Calculated properties

Calculations on W6NbTa5 [#71] with DFT (r2SCAN) yield a worst-axis resistivity scaling figure of merit ρ0 × λ of 7.38 ×10⁻¹⁶ Ω m².